Computed values

DFT-HSE06 gives Na2ZnSnS4 in I-42m a theoretical energy gap of 2.60 eV. When Na2ZnSnS4 (tetragonal, I-4) is measured, the band gap is 3.1 eV.
DFT-PBEsol predicts that CuAgGeS3 in P1 has a theoretical energy gap of 0.16 eV.